At the GGA-PBE level, a freestanding sheet of Se₃TeW₂ (+0.75% in-plane uniaxial strain perpendicular to the shortest lattice vector) shows a lateral strain ε_lat (in-plane) of -0.133 %.
According to PET-OMat-S (machine-learned potential), NbNiSi [F-43m] (remark: without LO-TO splitting) has a highest optical phonon frequency at Γ of 296 1/cm.
At the r²SCAN level, ScGaN2 [Pmc21] shows a computed E_g^dir of 2.989 eV.
At the r²SCAN level, In₂MgO₆Ti [No. 123] shows an E_f of -1.93 eV per atom.